Calculated properties

r2SCAN gives Zr2PdCu2 [P4/mbm] a resistivity–mean free path product along the worst axis of 18.3 ×10⁻¹⁶ Ω m².

r²SCAN+rVV10 predicts that Ce1 K2 Pb1 S4 [P2/m] has a mean atomic volume of 27.4 Å³ per atom.

r2SCAN predicts that Li2 O6 Ru1 Te1 [Pnn2] has an effective mass of holes in the b direction of 1.4 m0, a c-axis hole mass m$_{h}$,c of 2.5 m0 and a hole mass along the a-axis of 11 m0.

r2SCAN predicts that RbAuF$_{4}$ (rubidium tetrafluoroaurate) [I4/mcm] has a Bader partial charge averaged over Rb sites of 0.93 e, a Bader partial charge averaged over Au sites of 1.54 e and a Bader partial charge averaged over F sites of -0.62 e.

r2SCAN predicts that HfFeAl3 [Pnma] has a largest sphere-integrated spin magnetic moment of 1.73 μ_B and an energy of the lowest competing magnetic order relative to the lowest altermagnetic order of -53 meV per magnetic atom.

r²SCAN+rVV10 gives Ag3 Bi3 In1 Se8 [R$\bar{3}$m] an unscreened free-carrier plasma energy ħω_p of 2.88 eV, a smallest principal Drude plasma energy ħω_p of 2.62 eV, a position of the lowest plasmon resonance of 15.78 eV, a total solar absorptance of an opaque surface of 55 %, a visible light transmittance of a 10 nm film of 17 % and a width of the energy range where the principal components of Re ε differ in sign of 0.00 eV.

r2SCAN gives Al4 Au4 La3 [Immm] a Bader partial charge averaged over La sites of 1.58 e, a Bader partial charge averaged over Au sites of -2.45 e and a Bader partial charge averaged over Al sites of 1.27 e.

r2SCAN predicts that CaHf2TeO8 [Cmmm] has a Te–O nearest-neighbor distance of 1.91 Å, a Hf–O nearest-neighbor distance of 2.02 Å and a Ca–O nearest-neighbor distance of 2.20 Å.

r2SCAN predicts that Co2 Mg1 Ta1 [P4/mmm] has a lightness in the CIE L*a*b* color space of 76, a CIE a* of -1, a CIE 1976 b* coordinate of 4 and a CIELAB chroma C* of 4.

r²SCAN+rVV10 predicts that Ba2CrTaSe6 [C2/m] has a Cr–Se nearest-neighbor distance of 2.51 Å, a Ta–Se nearest-neighbor distance of 2.55 Å and a Ba–Se nearest-neighbor distance of 3.17 Å.

r2SCAN gives Fe3 Ge2 Sc1 [P6$_{3}$/mmc] a m(Sc) of -0.21 μ_B and a m(Ge) of -0.05 μ_B.

r²SCAN+U shifted to the HSE06 gap predicts that Mn1 Ni1 O6 Sc2 [P2$_{1}$/c] has a lowest photon energy with direct absorption coefficient α$_{dir}$ ≥ 1 μm⁻¹ of 3.38 eV, a calculated optical absorption onset relative to E$_{g}$ of 0.25 eV, a lowest photon energy with direct absorption coefficient α$_{dir}$ ≥ 10 μm⁻¹ of 3.42 eV, a direct absorption coefficient at 589 nm of 0.00 per μm and a η$_{max}$ of an ideal 0.5 μm thick solar cell (direct transitions only) of 1.7 %.